DFT results

Calculations on CaLaPtCu (P3m1) with PET-OMat-S (machine-learned potential) yield a second-order elastic constant C44 of 20.27 GPa, a Poisson's ratio from the Hill-averaged bulk and shear moduli of 0.343, a polycrystalline longitudinal sound velocity of 3.488 km s⁻¹, a transverse elastic wave velocity in the polycrystal of 1.707 km s⁻¹ and a θD from the mean sound velocity of 193.8 K. Calculations on Br6 Sr1 Th1 (C2/m, monoclinic) with rVV10 yield a hole effective mass mh* harmonically averaged over directions of 1.701 m_0, a Voigt–Reuss–Hill shear modulus of 7.30 GPa, an isotropic Young's modulus in the Voigt–Reuss–Hill (VRH) scheme of 19.23 GPa and a Poisson's ratio from the Hill-averaged bulk and shear moduli of 0.317.